Calculated properties

Calculations on ε-Au3In with DFT (r2SCAN) yield an elastic constant C11 of 174 GPa, an elastic constant C12 of 120 GPa, an elastic constant C13 of 121 GPa, an elastic constant C22 of 125 GPa, an elastic constant C23 of 116 GPa and an elastic constant C33 of 142 GPa.